Computed values

Task: estimate the ωB97X-D3(BJ) result for gaseous LaH(NEtMe)2⁻ (doublet, anion of: bis(ethylmethylamido)hydridolanthanum).
Answer: charge on the La atom from Hirshfeld population analysis (HPA) 0.10 e, Hirshfeld partial charge on the terminal hydrogen bound to the central lanthanum -0.32 e, Hirshfeld charge on each ethylmethylamido ligand -0.39 e, integrated spin density on the La atom (Hirshfeld partitioning) 0.92, Hirshfeld spin population ρ_spin of the single-atom H substituent on the central La 0.01 and Hirshfeld spin population on each ethylmethylamido ligand 0.03

Q: What does ωB97X-D3(BJ) give for gaseous La(NH2)(NMe2)2 (name: amidobis(dimethylamido)lanthanum)?
A: The charge on the La atom from Hirshfeld population analysis (HPA) is 0.90 e, the sum of Hirshfeld atomic charges in the amido ligand is -0.33 e and the Hirshfeld charge q(NMe2) of each dimethylamido ligand is -0.28 e.

Q: What does ωB97X-D3(BJ) give for gaseous LaH(OEt)2⁻ (doublet, anion of: diethoxohydridolanthanum)?
A: The charge on the La atom from Hirshfeld population analysis (HPA) is 0.15 e, the Hirshfeld partial charge on the terminal hydrogen bound to the central lanthanum is -0.33 e, the Hirshfeld charge per OEt group is -0.41 e, the integrated spin density on the La atom (Hirshfeld partitioning) is 0.95, the Hirshfeld spin population ρ_spin of the single-atom H substituent on the central La is 0.01 and the Hirshfeld spin population on each ethoxo ligand is 0.02.